Computed values

Within r2SCAN+U+rVV10, CdMn2WO6 (R3) is found to have a D_calc of 7.09 g/cm3.
Bi2ZrSnS6 (P21/m) was studied in r2SCAN+rVV10, where its D_calc equals 5.38 g/cm3, its energy above the convex hull of competing phases equals 64 meV per atom and its cohesive energy per atom equals 4.11 eV atom⁻¹.
ZnSnO (P1, triclinic) was studied in r2SCAN+rVV10, where its D_calc equals 5.68 g/cm3, its energy above the convex hull of competing phases equals 50 meV per atom, its cohesive energy per atom equals 3.73 eV atom⁻¹ and its DOS at EF equals 0.01 per eV per atom.
Within r2SCAN+rVV10, NiScGa2S5 (R3m, rhombohedral) is found to have a D_calc of 3.74 g/cm3, an energy above the convex hull of competing phases of 46 meV per atom, a cohesive energy per atom of 4.50 eV atom⁻¹ and a DOS at EF of 0.24 per eV per atom.
Within r²SCAN, In2WO5 (P2_1/c, monoclinic) is found to have a D_calc of 7.34 g/cm3 and a cohesive energy per atom of 5.29 eV atom⁻¹.
Ba3CS (C2/m, monoclinic) was studied in r²SCAN, where its D_calc equals 3.73 g/cm3, its energy above the convex hull of competing phases equals 18 meV per atom, its cohesive energy per atom equals 4.33 eV atom⁻¹ and its DOS at EF equals 0.33 per eV per atom.
LuNi4Sn2 (I4/mcm, tetragonal) was studied in r²SCAN, where its D_calc equals 9.76 g/cm3, its energy above the convex hull of competing phases equals 27 meV per atom, its cohesive energy per atom equals 4.56 eV atom⁻¹ and its DOS at EF equals 0.54 per eV per atom.
Within r²SCAN, LiAg2VO4 (P2/c, monoclinic) is found to have a D_calc of 5.17 g/cm3, an energy above the convex hull of competing phases of 36 meV per atom and a cohesive energy per atom of 4.58 eV atom⁻¹.
Within r²SCAN, LiPaUO6 (P3_112, trigonal) is found to have a D_calc of 8.68 g/cm3, an energy above the convex hull of competing phases of 34 meV per atom and a cohesive energy per atom of 6.71 eV atom⁻¹.
Cr2In2C (P-3m1, trigonal) was studied in r²SCAN, where its D_calc equals 7.43 g/cm3, its cohesive energy per atom equals 3.80 eV atom⁻¹ and its DOS at EF equals 0.552 per eV per atom.
Ag2CoGe2Te5 (R-3m, rhombohedral) was studied in r2SCAN+rVV10, where its D_calc equals 7.25 g/cm3, its energy above the convex hull of competing phases equals 111 meV per atom, its cohesive energy per atom equals 3.20 eV atom⁻¹ and its DOS at EF equals 0.23 per eV per atom.
Within r²SCAN, ZnMoN2 (P6_3/mmc, hexagonal) is found to have a D_calc of 8.05 g/cm3 and a cohesive energy per atom of 4.59 eV atom⁻¹.
Within r2SCAN+rVV10, TiSn3Sb5 (P-62m, hexagonal) is found to have a D_calc of 7.12 g/cm3, an energy above the convex hull of competing phases of 201 meV per atom, a cohesive energy per atom of 3.21 eV atom⁻¹ and a DOS at EF of 0.53 per eV per atom.
Mg15Mo4O21 (C2/m, monoclinic) was studied in r2SCAN+U, where its D_calc equals 4.48 g/cm3 and its energy above the convex hull of competing phases equals 27 meV per atom.
RbNaCoMnSe3 (C2/c, monoclinic) was studied in r²SCAN, where its D_calc equals 3.91 g/cm3, its energy above the convex hull of competing phases equals 58 meV per atom and its cohesive energy per atom equals 3.42 eV atom⁻¹.
Measurements on MnFe2O4 (Fd-3m) find a density of 4.99 g/cm³ (jacobsite, X-ray density). Within r2SCAN+U, spinel Mn ferrite (Fd-3m, cubic) is found to have a D_calc of 4.93 g/cm3 and an energy above the convex hull of competing phases of -39 meV per atom.
FeGeTe3 (Cc) was studied in r2SCAN+rVV10, where its D_calc equals 5.59 g/cm3, its energy above the convex hull of competing phases equals 108 meV per atom and its cohesive energy per atom equals 3.28 eV atom⁻¹.
SrCuScF6 (P-1, triclinic) was studied in r²SCAN, where its D_calc equals 4.71 g/cm3, its energy above the convex hull of competing phases equals 66 meV per atom and its cohesive energy per atom equals 5.23 eV atom⁻¹.
Within r²SCAN, BaMn2O3 (Fdd2) is found to have a D_calc of 5.32 g/cm3 and a cohesive energy per atom of 4.94 eV atom⁻¹.
Cu2RuO5 (C2/c) was studied in r²SCAN, where its D_calc equals 5.96 g/cm3, its energy above the convex hull of competing phases equals 26 meV per atom and its cohesive energy per atom equals 4.37 eV atom⁻¹.
Within r²SCAN, Mg4Hf4V3N11 (C2/m) is found to have a D_calc of 8.07 g/cm3, an energy above the convex hull of competing phases of 68 meV per atom, a cohesive energy per atom of 6.02 eV atom⁻¹ and a DOS at EF of 0.08 per eV per atom.
Within r2SCAN+rVV10, MgSn2Sb2 (P-3m1, trigonal) (spin polarization neglected) is found to have a D_calc of 5.86 g/cm3, a cohesive energy per atom of 2.95 eV atom⁻¹ and a DOS at EF of 0.208 per eV per atom.
Within r2SCAN+rVV10, Cd3SnP2S2 (P-4m2, tetragonal) is found to have a D_calc of 4.81 g/cm3, an energy above the convex hull of competing phases of 5 meV per atom and a cohesive energy per atom of 3.06 eV atom⁻¹.
Ca4HfAs4 (Pnma, orthorhombic) was studied in r²SCAN, where its D_calc equals 4.39 g/cm3, its cohesive energy per atom equals 4.16 eV atom⁻¹ and its DOS at EF equals 0.192 per eV per atom.
Hf2PNSe (Pnma) was studied in r2SCAN+rVV10, where its D_calc equals 8.89 g/cm3, its energy above the convex hull of competing phases equals 199 meV per atom and its cohesive energy per atom equals 6.34 eV atom⁻¹.
Within r2SCAN+rVV10, AgCoBr3 (R3c, rhombohedral) is found to have a D_calc of 5.72 g/cm3, an energy above the convex hull of competing phases of 60 meV per atom and a cohesive energy per atom of 2.99 eV atom⁻¹.
Ni2Pd4Cu3 (I4/mmm, tetragonal) was studied in r²SCAN, where its D_calc equals 10.52 g/cm3, its energy above the convex hull of competing phases equals 28 meV per atom, its cohesive energy per atom equals 4.21 eV atom⁻¹ and its DOS at EF equals 0.45 per eV per atom.
Within r²SCAN, Na2Ba5Sr10Si32 (P1) is found to have a D_calc of 3.17 g/cm3, an energy above the convex hull of competing phases of 31 meV per atom and a cohesive energy per atom of 4.04 eV atom⁻¹.
Within r2SCAN+U+rVV10, NiSb3O6 (Pbam, orthorhombic) is found to have a D_calc of 5.55 g/cm3 and an energy above the convex hull of competing phases of 42 meV per atom.
Within r2SCAN+rVV10, Cu2SnTaTe5 (C2/c, monoclinic) is found to have a D_calc of 6.81 g/cm3, an energy above the convex hull of competing phases of 67 meV per atom, a cohesive energy per atom of 3.85 eV atom⁻¹ and a DOS at EF of 0.21 per eV per atom.
Within r²SCAN, CaLaIn4 (Imm2, orthorhombic) is found to have a D_calc of 6.32 g/cm3, an energy above the convex hull of competing phases of 37 meV per atom, a cohesive energy per atom of 3.20 eV atom⁻¹ and a DOS at EF of 0.52 per eV per atom.
KFeMoO5 (Pnna, orthorhombic) was studied in r²SCAN, where its D_calc equals 3.04 g/cm3 and its cohesive energy per atom equals 5.19 eV atom⁻¹.